Calculated properties

Calculations on Cu2MgSnSe4 (I-4) (element: Cu) with r²SCAN, with a core hole yield a mean Cu 2p3/2 BE (with core hole) of 932.11 eV and a largest Cu 2p3/2 core-level shift between any two sites of 0.01 eV.